At the PBE+D3(BJ) level, CuPt-ordered In₀.₅Al₀.₅P in R3m, #160 shows a V/N of 22.9 A^3/atom.